Simulation summary

Q: What does PBE0-D3(BJ)/SMD//B3LYP-D4 with 12 explicit outer waters give for the solution-phase equilibrium [Co(C₁₀H₁₃N₂O₈)(H₂O)]⁻ ⇄ [Co(C₁₀H₁₂N₂O₈)(H₂O)]²⁻ + H⁺ (solvent: water) (ligand, in any protonation state: ethylenediaminetetraacetate) (remark: the same calculation in ωB97M-V/SMD missed its lab check; the method's mean absolute error on like measurements is 2.2 log units)?
A: The acid ionization constant (pK_a) at 25 °C is 1.2.

Task: estimate the RPBE on r2SCAN+rVV10 geometries result for one K atom on free-standing monolayer 1T-PtSe2 with one Pt vacancy (remark: the same calculation in r2SCAN+rVV10 missed its lab check).
Answer: saddle-point energy for permeation relative to the free atom -0.94 eV and energy of the penetration transition state referenced to the adatom on the pristine sheet 0.50 eV

Q: What does RPBE//rev-vdW-DF2 give for the reaction NiCp(NO)* → Ni(cyclo[CCHCHCHCH])(NO)* + H* on Si-terminated NiSi2(111) precovered with 7.8 H per nm² (cell cross-section 1.15 nm^2) (remark: the surface itself rearranges; the layer rearranges into a higher form than its reference, and a lower one may exist; it binds differently on the clean surface)?
A: The change in apparent activation energy relative to the clean surface, both measured from the gas phase is 1.41 eV.

Q: What does r2SCAN+rVV10 give for the reaction O-H* + AlMe3 → O-AlMe2* + CH4 (first ligand exchange) on α-cristobalite SiO₂ (101) bearing 2.4 Me3SiO groups/nm² and 2.4 OH/nm² (slab area 1.63 nm² per cell)?
A: The vacuum-referenced highest occupied level of the unreacted slab is -6.86 eV, the energy of the slab's lowest unoccupied state relative to the vacuum level before reaction is -0.95 eV and the out-of-plane dipole moment change per cell from the starting surface to the transition state (outward positive) is -0.14 e Å.

Q: What does r2SCAN ΔSCF on r2SCAN+rVV10 geometries give for an O atom (bonded to H and O, and to Al of the surface) of intact adsorbed H2O2 on amorphous Al₂O₃ with a surface fluorine density of 7.2 nm⁻² (coverage 0.90 × 10¹⁴ cm⁻²) (remark: not checked against measurements; one small patch, and a learned potential made the glass; the surface is metastable, as it has a lower form; a bond of the surface opens; less sure, as electrons probably drifted into a level that the hole pulls down)?
A: The O 1s binding energy shift relative to the O atom bonded to H and O in gas-phase H₂O₂ is 1.47 eV and the final-state (screening) part of the O 1s shift relative to O bonded to H and O in gaseous H₂O₂ is -1.32 eV.

Q: What does r²SCAN give for the scandium–copper complex (Sc_Hf–Cuᵢ) in baddeleyite-type hafnium oxide (net magnetization 1 μB (q = -1), 0 μB (q = -2)) (remark: one charge is never the lowest (negative U); this method missed its lab check)?
A: The E(1−/2−) - E_VBM is 4.05 eV and the E_CBM - E(1−/2−) is 0.53 eV.

Q: What does HSE06 ΔSCF on r2SCAN geometries give for a Ga atom (with a share of the trapped electrons; neighbours O at 1.93, 1.94, 2.02 and 2.04 Å; nearest metal In at 2.80 Å; 3.29 Å from the defect) at interstitial H (charge -1; as a hydroxyl; nearest metals Ga at 2.5 Å, In at 2.7 Å, In at 2.8 Å, In at 3.0 Å and In at 3.1 Å) in amorphous In-Ga-O with In:Ga = 2:1 (remark: not checked against measurements; a learned potential made the glass; it may ionize in a larger cell; metals trap two of the electrons, and in HSE06 such forms are almost never as stable as charge +1; includes a lasting rearrangement of the glass; without the cell's charged background, about 0.2 eV higher per unit of positive charge)?
A: The gallium 2p core-level binding energy minus its mean value in the film without defects is -0.60 eV.

Task: estimate the RPBE//rev-vdW-DF2 result for the overall reaction WOF₄(g) + 3H₂(g) = W(s) + H₂O(g) + 4HF(g) (remark: this method missed its lab check, putting depositions too far uphill).
Answer: reaction energy (electronic) 2.08 eV, ΔG_rxn (200 °C, each gas at 1 bar) 1.66 eV, ΔG_rxn (300 °C, each gas at 1 bar) 1.48 eV and ΔG_rxn (400 °C, each gas at 1 bar) 1.31 eV

Task: estimate the GGA-PBEsol result for wurtzite GaN with Ca on 25% of the cation sites and Nb on 12.5% of the cation sites (stress-free, one quasi-random Ga30Ca12Nb6N48 cell) (remark: the same calculation in r2SCAN+rVV10 missed its lab check).
Answer: high-frequency relative permittivity ε_∞ perpendicular to c 6.66 and ε_∞,∥ 6.65

Task: estimate the r²SCAN result for arsenic on the gallium site in beta-gallium oxide (No. 12) (Ga site surrounded by 4 O atoms averaging 1.84 Å away, m_tot(q = +2) = 0 μB, m_tot(q = +1) = 1 μB) (remark: one charge is never the lowest (negative U); the host also self-traps holes; such barriers missed their lab check, and real ones can be far lower).
Answer: classical activation energy for hole capture at charge +1, from the CC diagram 0.08 eV

Task: estimate the HSE06 on r2SCAN+rVV10 geometries result for 2H-WS₂ (space group P63/mmc) with Sn replacing 4.17% of the W atoms (7.7×10²⁰ cm⁻³) (layered bulk, periodic dopants (q = 0), undoped r2SCAN+rVV10 cell, w/o SOC) (remark: not checked against measurements; its carriers are neither clearly free nor bound).
Answer: energy shift on doping of the lowest component of the split conduction band minimum -0.240 eV, fraction of conduction-band-edge spectral weight in the lowest of the split levels 10 %, conduction band edge shift ΔE_c on doping (second-lowest split level) -0.142 eV, spectral weight carried by the second-lowest level arising from the conduction-band-edge splitting 16 %, shift ΔE of the third-lowest CBM-derived level upon doping 0.004 eV and spectral weight of the third-lowest split conduction-band-edge level 34 %

Q: What does r²SCAN give for an O atom (bonded to 4 Zn; 2.92 Å from the defect) at an O vacancy holding one H (charge -1; as H on metal; the missing O was bonded to 3 In and 2 Zn; nearest metals In at 1.8 Å, Zn at 2.1 Å, In at 2.3 Å, In at 2.8 Å and Zn at 2.9 Å) in amorphous In-Zn oxide (In:Zn = 1:2) (remark: not checked against measurements; a learned potential made the glass; it may ionize in a larger cell; metals trap two of the electrons, and in HSE06 such forms are almost never as stable as charge +1; without the cell's charged background, about 0.2 eV higher per unit of positive charge; with the core hole its sign may differ)?
A: The O 1s binding energy shift in the initial-state approximation, relative to the O mean in the pristine film is 0.22 eV and the initial-state O 1s core-level shift (CLS) from the same atom's binding energy in the pristine structure is 0.04 eV.